First-principles data

RaSr3Co4O12 [P1, No. 1] | r2SCAN+U | m_h* (16° from b*): 3.8 m_e | hole eff. mass (a direction): 5.4 m_e | effective mass of holes at 16° to the ab-plane normal: 10 m_e
RaSrMnAmO6 [F-43m, No. 216] | r2SCAN+U shifted to the HSE06 gap | long-wavelength index of refraction: 2.41 | ε_∞: 5.79 | n at 589 nm: 2.67 | direct absorption onset at α = 1 μm⁻¹: 2.70 eV | computed offset of the absorption onset above the band gap: 0.59 eV | direct absorption onset at α = 10 μm⁻¹: 2.79 eV
holmium oxysulfate [C2/c, No. 15] | r2SCAN shifted to the HSE06 gap | n(589 nm) for E ⊥ bc: 1.83 | index of refraction for c-polarized light (589 nm): 1.88 | n (E ∥ b, λ = 589 nm): 1.89
AcRhF7 [P2_1, No. 4] | DFT-HSE06 | computed bandgap: 2.34 eV
C4H6Cl2N2OV [P-1, No. 2] | r2SCAN+rVV10 | nearest-neighbour C–H distance: 1.09 Å | nearest-neighbour C–N distance: 1.15 Å | nearest-neighbour V–O distance: 1.58 Å | nearest-neighbour V–Cl distance: 2.34 Å
NaBaMnCl6 [C2] | r2SCAN+U+rVV10 shifted to the HSE06 gap | principal index of refraction at λ = 589 nm with vibration direction 33° from c: 1.57 | n (E ∥ b, λ = 589 nm): 1.73 | real part of the refractive index at 589 nm with the electric field 36° off the a axis: 1.88
Sr2CeI6 [C2/m, No. 12] | r2SCAN+rVV10 | Bader volume averaged over Sr sites: 20.3 Å^3 | Bader volume averaged over Ce sites: 25.9 Å^3 | Bader volume averaged over I sites: 54.4 Å^3
TaNi2Ir [P4/mmm, No. 123], 193Ir Mössbauer resonance | DFT-r2SCAN | isomer shift (IS) at the Ir site relative to Ir metal: 1.17 mm/s
ordered Ga0.5Al1.5O3 [R-3, No. 148] | r2SCAN shifted to the HSE06 gap | direct absorption onset at α = 1 μm⁻¹: 6.96 eV | computed offset of the absorption onset above the band gap: 0.07 eV | direct absorption onset at α = 10 μm⁻¹: 7.55 eV | α_direct at λ = 589 nm: 0.00 per μm | ideal solar conversion efficiency of a 0.5 micron thick PV cell without phonon-assisted absorption: 0.0 %
silicon disulfide [P2_1/c, No. 14] | r2SCAN+rVV10 | nearest-neighbour Si–S distance: 2.13 Å
K2PbUBr8 [P2/m, No. 10] | r2SCAN+U | nearest-neighbour U–Br distance: 2.79 Å | nearest-neighbour Pb–Br distance: 2.91 Å | nearest-neighbour K–Br distance: 3.15 Å
TmOsB2 [Pnma] | DFT-r2SCAN | ε″ (interband, 0.5 eV): 57 | ε″ (interband, 0.75 eV): 28 | ε″ (interband, 1 eV): 17 | ε″ (interband, 1.25 eV): 15 | ε″ (interband, 1.5 eV): 20 | ε″ (interband, 2 eV): 20
MgAg6Au5 [C2/m] | DFT-r2SCAN | 450 nm reflectance: 52 % | 550 nm reflectance: 87 % | 633 nm reflectance: 91 % | 650 nm reflectance: 91 %
Sr4Bi2O [I4mm, No. 107] | r2SCAN+SOC | r2SCAN band gap with spin-orbit coupling: 0.76 eV
Rh3IrZn [C2/m, No. 12] | DFT-r2SCAN | volume: 13.8 Å^3/atom
Sr4NiFe3O12 [Im-3m, No. 229] | DFT-HSE06 | computed E_g (one spin channel): 2.39 eV